First-principles data

Compound & Space group & Case & Functional & Strain energy per atom [meV atom⁻¹] & Uniaxial stress (+ tensile, − compressive) [GPa] \\
\hline
Ag3Cu3Sn2 & Pm & +1% uniaxial strain along [100] & PET-OMAD-S (machine-learned potential) & 0.290 & 0.573 \\